hexagonal pentatitanium trisilicide (Ti5Si3) (space group P63/mcm, No. 193), C at an interstitial site, most stable site, C next to 6 Ti; r²SCAN; nearest C–Ti separation 2.18 Å; distance between the C atom and the closest Ti site of the perfect lattice 2.26 Å
AlH(CH3)2_ads + CuCl_ads → AlH(CH3)2Cl_ads + Cu_ads on mixed Al/Cu-terminated θ-CuAl2(101); r2SCAN+rVV10//rev-vdW-DF2 (remark: this method puts whole depositions too far uphill; a bond is so stretched that an adsorbate may be little more than its pieces); ΔE_rxn (species adsorbed separately) -0.25 eV